First-principles data

AsGaMgO in Pca21; GGA-PBEsol (remark: without LO-TO splitting); maximum zone-center phonon frequency (no LO-TO splitting): 444 cm-1
AsIn4PSb2 in R3m; MACE-MPA-0+D3(BJ) (machine-learned potential) (remark: without LO-TO splitting); maximum zone-center phonon frequency (no LO-TO splitting): 290 cm-1
B2Ga in P6/mmm, on the lattice of AlB2; LDA (remark: without LO-TO splitting); maximum zone-center phonon frequency (no LO-TO splitting): 976 cm-1
O4PtSr2 in Cmmm; r2SCAN+D3(BJ)-ATM (remark: without LO-TO splitting); maximum zone-center phonon frequency (no LO-TO splitting): 533 cm-1